| Formula | Case | Method | Remark | Lattice contribution to the thermal conductivity at 300 K with 1 × 10¹⁷ defects per cm³ [W/mK] | Lattice thermal conductivity at 300 K for a defect concentration of 1 × 10¹⁸ cm⁻³ [W/mK] | κ$_{ph}$ (T = 300 K, n$_{def}$ = 1 × 10¹⁹ cm⁻³) [W/mK] | κ$_{ph}$ (T = 300 K, N$_{def}$ = 1 × 10²⁰ cm⁻³) [W/mK] |
|---|---|---|---|---|---|---|---|
| 4H-SiC | Y$_{C}$, 4H structure, Y displaced from the quasi-cubic C site on relaxation, defect charge +2, 1 unpaired spin, no electron-phonon scattering, orientational average | PBEsol (partly with r2SCAN force constants) + T-matrix and Boltzmann transport | the same calculation in r2SCAN missed its lab check on dopants that give free carriers; the defect's scattering is probably a little low; leaves out scattering by the defect's spin or reorientation; from a small supercell, whose images affect the defect strongly | 420 | 386 | 256 | 101 |